DFT results

1. Rb2SnF6 (P-3), +5.4% shear strain between [0001] and [1-100]: DFT (LDA) calculated smallest direct gap 4.970 eV
2. rhombohedral MnPSe₃ (R3̄, #148): DFT-HSE06 (remark: not the ground state) magnetic moment 1.0 μB per atom